Task: estimate the r2SCAN meta-GGA result for Ca2Ir2InSn3 (Cm).
Answer: 5d-projected electron count per Ir site in the occupied bands 8.3, iridium 5d band centre (filled states only, Fermi level at zero) -2.52 eV, 5s-projected electron count per In site in the occupied bands 1.3, indium 5s band centre (filled states only, Fermi level at zero) -5.80 eV, 5p-projected electron count per In site in the occupied bands 2.4 and indium 5p band centre (filled states only, Fermi level at zero) -3.00 eV

Q: What does r2SCAN meta-GGA give for Ca3InO (P63/mmc)?
A: The magnetisation μ0M is 0.078 T and the spin polarisation at the Fermi level is -27 %.

Q: What does r²SCAN+rVV10 give for SrN2Br2 (C2/m)?
A: The distance between nearest nitrogen atoms is 1.09 Å and the shortest Sr–Br bond length is 3.05 Å.

Q: What does HSE06 hybrid DFT give for RaPb4Se5 (Immm)?
A: The calculated Eg (direct) is 1.55 eV, the calculated band gap with SOC is 0.80 eV and the calculated lowest direct bandgap including spin-orbit interaction is 0.83 eV.

Task: estimate the r²SCAN+U result for TlMnCrO6 (C2).
Answer: mean Tl Bader volume 15.3 Å³, mean Mn Bader volume 6.5 Å³, mean Cr Bader volume 6.2 Å³ and mean O Bader volume 11.9 Å³

Q: What does r²SCAN shifted to the HSE06 gap give for scheelite-type sodium rhenate(VII)?
A: The direct absorption onset at α = 1 μm⁻¹ is 5.40 eV, the calculated energy difference ΔE (absorption onset minus band gap) is 0.27 eV, the direct absorption onset at α = 10 μm⁻¹ is 5.52 eV, the direct absorption coefficient at 589 nm is 0.00 per μm and the ideal solar cell efficiency η (thickness L = 0.5 μm, direct absorption) is 0.0 %.

Q: What does r2SCAN meta-GGA give for Rb6CrF12 (P-1)?
A: The VB1–VB2 splitting in the spin channel of the VBM is 0.00 eV and the separation of the valence-band edges of the two spin channels is 0.15 eV.

Task: estimate the r2SCAN meta-GGA result for SrAu10Sn (Pmmm).
Answer: Fermi-level density of states 0.37 per eV per atom

Q: What does r²SCAN+U give for CuNi3O6 (Cmmm)?
A: The unscreened Drude ħω_p is 1.61 eV, the lowest bare plasma energy over all polarisations is 0.54 eV, the first (lowest) plasmon energy is 8.64 eV, the αs (opaque sample) is 58 %, the daylight transmittance of a 10 nm film is 39 % and the spectral width of the hyperbolic regime is 0.00 eV.

Task: estimate the r²SCAN+U result for FeW(PO4)2 (P2_1/m).
Answer: bulk modulus K 57 GPa

Q: What does r2SCAN meta-GGA give for Sr2MgAg3As4 (P-4m2)?
A: The CIE L* is 66, the colour parameter a* is -4, the CIELAB b* is -2 and the chroma C* is 5.

Task: estimate the r2SCAN meta-GGA result for elpasolite Cs2KInF6 (Fm-3m).
Answer: mean net atomic charge of Cs from Bader analysis 0.92 e, mean net atomic charge of K from Bader analysis 0.89 e, mean net atomic charge of In from Bader analysis 2.17 e and mean net atomic charge of F from Bader analysis -0.82 e

Task: estimate the r²SCAN+rVV10 result for K2PdBr4Cl2 (C2/m).
Answer: Br quadrupolar coupling constant CQ (absolute value) 408 MHz, highest Br NQR frequency 204 MHz, principal EFG component Vzz at the Cl site 25.9 ×10²¹ V/m², chlorine electric field gradient (EFG) asymmetry parameter 0.01, Cl quadrupolar coupling constant CQ (absolute value) 51.2 MHz and highest Cl NQR frequency 25.6 MHz

Q: What does r2SCAN meta-GGA give for Pd8CuGa2 (Immm)?
A: The cell volume per atom is 14.8 Å^3/atom.

Task: estimate the r2SCAN meta-GGA result for ordered V3W0.5Mo0.5 (P4/mmm).
Answer: cell volume per atom 13.9 Å^3/atom

Q: What does r2SCAN meta-GGA give for FeCo2Ga4 (I4/mmm) (remark: metallic, and in good metals electrons carry most of the heat)?
A: The bulk/shear modulus ratio is 1.68, the longitudinal wave speed cL is 5.44 km s⁻¹, the transverse elastic wave velocity vt is 3.13 km s⁻¹, the mean acoustic wave velocity is 3.48 km s⁻¹, the Debye temperature θD is 438 K and the κL,min is 1.2 W/(m K).

Q: What does r²SCAN+rVV10 give for Cu3InTiTe4 (P21/m)?
A: The effective electron mass at 20° to the [10−1] direction is 0.48 m_0, the effective electron mass at 10° to the [101] direction is 0.70 m_0 and the effective electron mass in the b direction is 0.80 m_0.

Task: estimate the r2SCAN meta-GGA result for Ni9Ge2Si (P4/mmm).
Answer: Fermi-level density of states 0.49 per eV per atom

Task: estimate the r2SCAN meta-GGA result for Sc3Cu4Ge2Si2 (Immm).
Answer: 4p-projected electron count per Ge site in the occupied bands 3.6, germanium 4p band centre (filled states only, Fermi level at zero) -3.41 eV, 3p-projected electron count per Si site in the occupied bands 3.3 and silicon 3p band centre (filled states only, Fermi level at zero) -3.27 eV

Q: What does r2SCAN meta-GGA give for Sr2Rh3As4 (P4mm)?
A: The shortest Rh–As bond length is 2.45 Å and the shortest Sr–As bond length is 3.17 Å.

Task: estimate the r²SCAN+rVV10 result for C9H9NO3S (P-1).
Answer: mean net atomic charge of C from Bader analysis 0.16 e, mean net atomic charge of H from Bader analysis 0.09 e, mean net atomic charge of O from Bader analysis -1.31 e, mean net atomic charge of N from Bader analysis -1.42 e and mean net atomic charge of S from Bader analysis 3.11 e

Q: What does r²SCAN+rVV10 give for HfGeTe (P4/nmm)?
A: The Ge quadrupolar coupling constant CQ (absolute value) is 78.4 MHz, the highest Ge NQR frequency is 13.1 MHz, the principal EFG component Vzz at the Te site is -4.92 ×10²¹ V/m² and the tellurium electric field gradient (EFG) asymmetry parameter is 0.00.

Task: estimate the r2SCAN meta-GGA result for Zr3InC (Cmcm).
Answer: elastic constant C44 88.7 GPa, elastic constant C55 91.0 GPa and elastic constant C66 94.2 GPa

Q: What does r²SCAN+rVV10 give for EuCdBi2 (I4/mmm)?
A: The Fermi-level density of states is 0.42 per eV per atom.